First-principles data

MS-B86bl run on SrCaAuSi3 (space group Fmmm), neutral Ca vacancy, 24-atom cell finished: mean density of states in a window of roughly ±0.4 eV centred on E_F = 0.287 states/eV per atom
DFT-PBEsol run on Ga5PAs3Sb (space group Imm2, #44) finished: v_t (polycrystal) = 2.823 km/s, elastic Debye temperature θ_D = 326.9 K